First-principles data

Crystal & Space group & Functional & Electronic density of states N(E$_F$) with SO coupling [per eV per atom] \\
\hline
Ba$_3$Bi$_2$F & Cmcm & r2SCAN+rVV10 & 0.26 \\